Simulation summary

| crystal | case | theory | remark | result |
|---|---|---|---|---|
| bare (111) face of copper | reaction Si2Cl6 → Si(SiCl3)Cl2* + Cl*, surface cell area 0.88 nm², p = 10 Pa | transition-state theory on optB88-vdW//r²SCAN+rVV10 | r2SCAN+rVV10 missed its lab check on sticking probabilities; a lower, reacted state exists; with estimated vibrations | Arrhenius activation energy of the reaction from the adsorbed state (250 °C) 0.80 eV; log10 of the rate constant of the reaction from the adsorbed state in s⁻¹ (250 °C) 5.1; log10 of the reverse rate constant in s⁻¹ (250 °C) -3.7; log10 of the reaction probability per collision (250 °C) -6.4 |
| amorphous Si3N4 functionalized with fluorine at 4.3 atoms/nm² and NH at 4.3 groups/nm² | reaction N-H* + Ru(tmm)(CO)3 → N-Ru(CO)3(tmm·H)* (Ru(tmm)(CO)3 = tricarbonyl(trimethylenemethane)ruthenium), surface cell area 1.16 nm², p = 10 Pa | transition-state theory on r²SCAN+rVV10 | this method missed its lab check on sticking probabilities; its edge-sharing tetrahedra may be unusually reactive; one patch of a glass that a learned potential made; the saddle may be that of another motion; the slab has a lower form | Arrhenius activation energy of the reaction from the adsorbed state (250 °C) 1.42 eV; log10 of the prefactor of the reaction from the adsorbed state in s⁻¹ (250 °C) 12.4; log10 of the rate constant of the reaction from the adsorbed state in s⁻¹ (250 °C) -1.2; log10 of the reverse rate constant in s⁻¹ (250 °C) 2.2; log10 of the forward rate per site in s⁻¹, ignoring the reverse reaction (250 °C) -8.7 |
| methylated amorphous SiO2 (a model of SiOCH), with 2.8 Si-CH3 and 1.4 OH per nm² | reaction O-H* + Ta(NMe2)5 → O-Ta(NMe2)4* + HNMe2 (Ta(NMe2)5 = pentakis(dimethylamido)tantalum) at a full inhibitor layer of bis(dimethylamino)dimethylsilane (bound by SiMe2(NMe2)2 + H* → SiC4H12N* + C2H7N; 0.7 per nm²), 1.45 nm² cell, gas at 10 Pa | transition-state theory on rev-vdW-DF2//r²SCAN+rVV10 | not checked against measurements; from a constrained structure, not a true saddle; one patch of a glass that a learned potential made; the slab may have a lower form; with estimated vibrations | Arrhenius activation energy of the reaction from the adsorbed state (250 °C) 1.07 eV; log10 of the rate constant of the reaction from the adsorbed state in s⁻¹ (250 °C) 3.5; log10 of the reverse rate constant in s⁻¹ (250 °C) 4.1; log10 of the reaction probability per collision (250 °C) -10.8 |
| bare (110) face of tungsten | reaction SiMe2(NMe2)2 → SiMe2(NMe2)* + NMe2* (SiMe2(NMe2)2 = bis(dimethylamino)dimethylsilane), surface cell area 1.13 nm², p = 10 Pa | transition-state theory on rev-vdW-DF2//r²SCAN+rVV10 | this method missed its lab check on sticking probabilities; crowded by its periodic images | Arrhenius activation energy of the reaction from the adsorbed state (250 °C) 0.11 eV; log10 of the rate constant of the reaction from the adsorbed state in s⁻¹ (250 °C) 11.2; log10 of the reverse rate constant in s⁻¹ (250 °C) -2.3; log10 of the reaction probability per collision (250 °C) 0.0 |